zinc-blende GaAs (F-43m), N on As's site next to interstitial H, charge 0, spin 1/2, about C3v symmetry, nucleus: As with 4 Ga at 2.45 Å, 6.08 Å from the atom with the most spin, mean of 3 alike | HSE06 hybrid DFT (remark: the isotropic part lacks core polarization; in a test radical the isotropic part was over 25% off the all-electron value) | Fermi contact hyperfine constant of ⁷⁵As 54.5 MHz | ⁷⁵As anisotropic HFCC (A∥ − A_iso)/2 6.07 MHz